Crystal, Space group, System, Method, Remark, Electron band mass [m_0]
HfSe2SnTe2, "C2, monoclinic", -1.5% uniaxial strain along [100], r²SCAN, -, 0.54
GaLuO3, "I4/mcm, tetragonal", -, GGA-PBEsol, -, 0.33
ordered Ga0.5Al0.5N, "P3m1, trigonal", -, GGA-PBE, -, 0.25
MgCdZnTe3, P3m1, -, r²SCAN, -, 0.14
delafossite CuO2Rh, "R-3m, rhombohedral", "+1.6% uniaxial strain along [1-100], other dimensions held", GLLB-SC, doubtful, 0.58
CuF3Li2, "Immm, orthorhombic", at 4.5 GPa, GGA-PBEsol, -, 0.71
B2InN3, "Cmcm, orthorhombic", at 4 GPa, rev-vdW-DF2, -, 0.49
Sr2ZrTiO6, P4/mbm, -, PBE+U, -, 0.74
half-Heusler hafnium nickel tin, "F-43m, cubic", -, GGA-PBE, -, 0.52
W3MoSe8, Pmm2, +3% biaxial strain in the (010) plane, PBE+D3(BJ), -, 0.58
BaCaO6Ti2, "P4mm, tetragonal", +1.5% biaxial strain in the (001) plane, GGA-PBE, doubtful, 0.69
ordered Mo0.5W0.5O3, "Amm2, orthorhombic", +1.6% biaxial strain in the (001) plane, GGA-PBE, -, 0.45
C5Hf2Si3, "P3m1, trigonal", -, DFT-LDA, -, 0.71
Ca2ZrSnO6, P4/mmm, -, GGA-PBEsol, -, 0.33
O7Sc2Ti2, "C2/m, monoclinic", +1.5% biaxial strain in the (010) plane, GLLB-SC, doubtful, 4.49
SnGeSiO6, P2, -, GGA-PBEsol, -, 0.48
glaserite-type K3NaO8Se2, -, -, r²SCAN, -, 0.56
CdH2O2, -, isolated sheet, GGA-PBEsol, -, 0.43
Sn2CO6, C2, -, GGA-PBEsol, -, 0.30
BaHf2O6Sr, "P4/mmm, tetragonal", -2.4% uniaxial strain along [001], GGA-PBEsol, -, 0.45
BiNa2O6Sb, "R3, rhombohedral", +0.5% biaxial strain in the (0001) plane, r²SCAN, -, 0.45
GePbSSe, "Pmc21, orthorhombic", -, LAK, doubtful: it relaxed to a cell whose proportions differ from the given one's by over 8%, 0.38
C3Si2, "I-4m2, tetragonal", -1.2% uniaxial strain along [001], GGA-PBEsol, -, 0.36
sodium bismuth titanate, "C2/m, monoclinic", -, r²SCAN, -, 1.63
ordered InSe0.5S0.5, -, "isolated sheet, +1.5% biaxial strain in its plane", PBE+D4, -, 0.21
ordered Zr0.5Ti0.5O2, "Pmn21, orthorhombic", -, r²SCAN, -, 1.00
scandium thiophosphate, "I-4, tetragonal", -, TPSS, -, 1.45
cubic hafnium oxide, "Fm-3m, cubic", -, GGA-PBE, -, 0.82
Al8As7Bi, Pmm2, -, GGA-PBE, doubtful, 0.30
Al4AsSb3, Cm, "+1.5% biaxial strain in the (010) plane, other dimensions held", GGA-PBE, -, 0.08
weberite-type O7TaY3, "C2221, orthorhombic", -, GGA-PBEsol, -, 1.10
yttrium metaborate, "Ibam, orthorhombic", +2.4% biaxial strain in the (100) plane, r2SCAN+SOC, -, 1.08